First-principles data

At the PBEsol level, the band of the O-H stretch of OH bonded to Hf (the higher in wavenumber of 2 such; one mode per cell) at the reacting site after the step Hf-O-H* + SiH(NMe2)3 → Hf-O-SiH(NMe2)2* + HNMe2 (earlier: HfCl4 binds at O-H and loses Cl as HCl, then H2O replaces the grafted group's Cl with OH, releasing HCl (three times)) on (101) surface of α-cristobalite SiO₂ with 4.9 Q³ silanols/nm² (computational cell 1.6 nm² in area) (remark: not checked against measurements; the product may have lower forms) shows an integrated IR absorption intensity per cell, polarised along the surface normal of 6.8 km/mol.
At the RPBE on r2SCAN geometries level, Nb impurity in ZrC (space group Fm3̄m, No. 225) (rich limits from the elemental reference phases or the onset of spontaneous vacancy formation, neglecting secondary compound phases) (remark: not checked against measurements) shows an equilibrium E_a for interstitial diffusion from the ground-state site, Zr-rich of 10.09 eV and an equilibrium E_a for interstitial diffusion from the ground-state site, C-rich of 10.97 eV.
According to r2SCAN+rVV10//rev-vdW-DF2, the reaction Ir(MeCp)(chd)* → Ir(chd)* + (MeCp)* on Ir(211) precovered with 5.5 H per nm² (1.82 nm² cell, chd: 1,3-cyclohexadiene) (remark: the same calculation in rev-vdW-DF2 missed its lab check on clean surfaces' barriers; it binds differently on the clean surface) has a change in transition-state energy from the clean surface, with both energies relative to the gas of 0.64 eV.
At the PBEsol on rescaled r2SCAN geometries level, a freestanding nanowire (growth direction [21̄1̄0], diameter 0.95 nm) of Al₃Ir (space group P6₃/mmc, No. 194) (20-atom Al₁₅Ir₅ repeat unit, axial transport at 300 K) (remark: not checked against measurements) shows a ballistic electrical conductance for a chemical potential shift of -0.2 eV of 3.59 G₀, a ballistic electrical conductance for a chemical potential shift of -0.1 eV of 4.16 G₀, a ballistic electrical conductance for a chemical potential shift of +0.1 eV of 3.04 G₀ and a ballistic electrical conductance for a chemical potential shift of +0.2 eV of 2.97 G₀.